Calculated properties

At the optB88-vdW level, a (10-10) slab of HfTiInN [P-3m1, trigonal] (film thickness 8.2 Å) shows a theoretical band gap of 0.00 eV.